Calculated properties

compound  system  method  remark  result
amorphous In-Zn oxide (In:Zn = 1:2)  O atom (bonded to 4 In; 3.65 Å from the defect) at interstitial H (charge -1; as H on metal; nearest metals Zn at 1.6 Å, In at 1.9 Å, Zn at 2.1 Å, Zn at 2.6 Å and Zn at 3.2 Å)  HSE06 on r2SCAN geometries  such values missed their lab check; a learned potential made the glass; usually not the lowest form at this charge; the sign means little, as η is near 1  electric quadrupole coupling constant C_Q of the O-17 nucleus 0.85 MHz
bare, unpassivated (001) surface of the C54 polymorph of TiSi₂  surface Si atom (bonded to 2 Si and 4 Ti, and to W of the adsorbate; 0.1 Å below the adsorbate-free surface's top heavy atom) beside reacted WCl5 (split into Cl4W (on Si and Ti) and Cl (on Ti)), adsorption density 0.64 nm⁻²  RPBE ΔSCF on r2SCAN+rVV10 geometries  its lab check passed, but had no case like this; the thin slab distorts; the surface is metastable, as it has a lower form; other products may be lower  Si 2p3/2 binding energy (referenced to the Fermi level, calibrated to one measured line) 99.34 eV; EB(Si 2p3/2) − EB(substrate Si 2p3/2) 0.27 eV
two-layer WSSe stack with atomic planes Se, W, S, S, W, Se from bottom to top, under interlayer sliding from AbA BcB into AbA CaC stacking  2 GPa pressure applied perpendicular to the layers, first letter is the lowest site, anion sites in capitals  optB86b-vdW  not checked against measurements; sensitive to the choice of valence shells  γDW (shear, Frenkel-Kontorova) 1.293 eV/nm; formation energy of a tensile domain wall within the FK model 2.035 eV/nm; domain wall width w_tensile (FK model) 4.92 nm
thermal ALD of rhodium on the (211) surface of rhodium by sequential exposure to [Rh(η5-C5H4Et)(η4-1,3-cyclohexadiene)] and NH₃  doses: 10 Pa for 2 s then 100 Pa for 10 s, with 5 s purges, chd: 1,3-cyclohexadiene  a mean-field microkinetic model on optB88-vdW//rev-vdW-DF2 (worse than guessing on published processes)  this model missed its lab check; every site acts as a step edge in the model; the precursor already loosens a ligand as it lands; the model has no sink for the precursor's carbon, so any that stays limits growth; self-limited growth  net areal density of Rh atoms added per cycle at 400 °C 3.8 atoms/nm²